Computed values

## tetragonal Cu₄Au₄Sn (I4/m)
r2SCAN results
unscreened Drude plasma frequency ħω_p: 6.54 eV
minimum Drude plasma frequency over polarization directions: 6.07 eV
plasmonic figure of merit −ε′/ε″ at 633 nm: 0.99
absorptance averaged over the solar spectrum in the opaque limit: 25 %
fraction of daylight transmitted by a 10-nm-thick film: 30 %
width of the photon-energy range with hyperbolic dispersion: 0.00 eV